Computed values

formula	symmetry	case	method	remark	result
zirconium titanium molybdenum nitride (Zr2TiMo3N6)	P312, trigonal	P(N), 1-in-18 replacement	HSE06	doubtful: the cells may differ in a second way, such as a distortion that only some of them made, so their differences needn't come from the stated change	density of states within about 0.4 eV of the Fermi energy 0.198 states/eV per atom
niobium manganese phosphide (NbMn4P2)	P4_2/mnm, tetragonal	(001)-oriented surface, 5.4 Å thick film	r2SCAN	-	density of states within about 0.4 eV of the Fermi energy 1.085 states/eV per atom
BaPd4Bi2	P42/mnm	In substituting for Bi, 1 in 8	HSE12s	-	density of states within about 0.4 eV of the Fermi energy 0.429 states/eV per atom
ScNi6P4	P-6m2	neutral Ni vacancy (4-fold site), 33-atom cell	r2SCAN	-	density of states within about 0.4 eV of the Fermi energy 0.511 states/eV per atom
Au-In-Bi compound Au4In7Bi	P-43m, cubic	Cd(In) (site 1 of 3), 1-in-14 replacement	PBEsol+SOC	-	density of states within about 0.4 eV of the Fermi energy 0.342 states/eV per atom
Mg-Ti-Co-Rh compound Mg3TiCo3Rh	I2_12_12_1, orthorhombic	-	r2SCAN	-	density of states within about 0.4 eV of the Fermi energy 0.702 states/eV per atom; energy of mixing ΔE_mix (reference states: Mg3TiRh4 and Mg3TiCo4, both in space group P4/mmm) 5.299 meV/atom
ordered Hf0.5Zr0.5GeAs	P4mm, tetragonal	Si(As) (5-fold site), 1-in-8 replacement	r2SCAN	-	density of states within about 0.4 eV of the Fermi energy 0.322 states/eV per atom
iron germanide (FeGe2)	I4/mcm, tetragonal	Au(Ge), 1-in-16 replacement	r2SCAN	-	density of states within about 0.4 eV of the Fermi energy 0.430 states/eV per atom; spin polarisation near the Fermi level -12.05 %; maximum atom-resolved spin moment 2.134 Bohr magnetons
barium niobium oxide (BaNb7O9)	P4/mmm, tetragonal	C(O) (site 3 of 4), x_C = 5.56%	PBEsol	-	density of states within about 0.4 eV of the Fermi energy 0.266 states/eV per atom
strontium palladium antimonide (SrPdSb)	I4_1md, tetragonal	Na(Sr), 1-in-10 replacement	HSE06	-	density of states within about 0.4 eV of the Fermi energy 0.378 states/eV per atom
Zr3AlC2 MAX phase	-	Mn(Zr) (6-fold site), 1-in-18 replacement	PBEsol	-	density of states within about 0.4 eV of the Fermi energy 0.346 states/eV per atom
Ba-Au-Bi compound BaAu3Bi3	P6_3/m, hexagonal	V(Bi)^{0}, 28-atom supercell	LDA	-	density of states within about 0.4 eV of the Fermi energy 0.393 states/eV per atom